Simulation summary

AlB2-type YB2 | r2SCAN | rms Fermi velocity 6.63 10⁵ m/s | intraband plasma frequency for a-axis polarisation 5.40 eV | ωp (E ∥ b) 5.40 eV | intraband plasma frequency for c-axis polarisation 4.78 eV